Computed values

* Si (space group Fd$\bar{3}$m, #227), interstitial As at the perfect screw dislocation, Burgers vector 1/2⟨110⟩, line along ⟨110⟩, core structure: glide set, reconstructed with a double period, one defect per 15.4 Å of line: DFT (r2SCAN) (remark: not checked against measurements) bulk defect level (+3/0) above E$_{v}$ 0.16 eV, bulk defect level (0/-1) above E$_{v}$ 0.51 eV
* GaSb (space group F-43m), interstitial Cu at the Sb core of the 90° Shockley partial, Burgers vector 1/6⟨112⟩, line along ⟨110⟩, glide plane (111), core structure: glide set, with the double-period reconstruction, one defect per 17.3 Å of line: DFT (r2SCAN) (remark: not checked against measurements; includes the potential of a charged line, which depends on the cell) core-site defect level (-1/-3) above bulk E$_{v}$ 0.12 eV
* SiC (space group P6$_{3}$mc, #186), B on Si's site at the C core of the Frank partial of vacancy type, 4H polytype, b = 1/4[0001], u = ⟨11-20⟩, stacking-fault plane (0001), lowest-energy core model found, linear defect density 1 per 12.3 Å: DFT (r2SCAN) (remark: not checked against measurements) core-site defect level (+1/0) above bulk E$_{v}$ 1.12 eV, bulk defect level (0/-1) above E$_{v}$ 0.11 eV
* GaP (space group F$\bar{4}$3m, #216), interstitial H at the P core of the Lomer edge dislocation, Burgers vector 1/2⟨110⟩, line along ⟨110⟩, glide plane (001), core structure: 5/7 ring, one defect per 15.4 Å of line: HSE06 on r2SCAN geometries (remark: not checked against measurements; includes the potential of a charged line, which depends on the cell; the crystal between the cell's cores is strongly sheared) core-site defect level (+1/-1) above bulk E$_{v}$ 0.81 eV
* CdTe (space group F-43m), Al on Cd's site at the Te core of the Frank partial of interstitial type, Burgers vector 1/3⟨111⟩, line along ⟨110⟩, fault plane (111), lowest core structure found, one defect per 18.5 Å of line: HSE06 on r2SCAN geometries (remark: not checked against measurements; includes the potential of a charged line, which depends on the cell) core-site defect level (+1/-1) above bulk E$_{v}$ 1.06 eV